Simulation summary

| crystal | system | functional | remark | result |
|---|---|---|---|---|
| clean Si0.5Ge0.5(001)-(2×1) with ain-plane = a_Si (ε = −2.0%) | reaction Si2H6(g) → Si2H5* + H* (dissociative adsorption) at the two atoms of one dimer (bare Ge and bare Ge), surface cell area 2.36 nm² | HSE06-D3(BJ)//r2SCAN+rVV10 | r2SCAN+rVV10 missed its lab check on barriers; one random arrangement of the alloy | barrier height referenced to the adsorbed state 0.62 eV; ΔE‡ measured from the infinitely separated reactants -0.21 eV; reverse activation barrier Ea(rev) 1.85 eV; max(Ej − Ei) over all states i and later states j of the reaction path 0.62 eV |
| Br atom loss from gaseous CHBrI to form CHI | - | CCSD(T)//ωB97X-D3(BJ) | not checked against measurements; a ground state's spin is unsure; spin-contaminated | dissociation energy at 0 K 2.99 eV |
| gas-phase ion-pair formation e⁻ + TiF4(thf) → TiF4⁻ + THF⁺ + e⁻ | thf: tetrahydrofuran | r2SCAN-D4//ωB97X-D3(BJ) | not checked against measurements | thermochemical reaction threshold ΔE(0 K) 8.50 eV |
| reaction Ru(C2H5)Cp(CO)2* → Ru(C2H4)Cp(CO)2* + H* on Ru(0001) precovered with 3.8 NH per nm² | 1.59 nm² surface supercell | harmonic transition-state theory on rev-vdW-DF2 | this method missed its lab check on clean surfaces' barriers; may be too fast, as any rise to the separated fragments isn't counted | log10(k1/s⁻¹), forward step, T = 200 °C 4.9; log10(k1/s⁻¹), forward step, T = 300 °C 6.3; log10(k1/s⁻¹), forward step, T = 400 °C 7.3; log₁₀ of the reaction probability per gas-surface collision at 300 °C, without blocking by the layer 0.0 |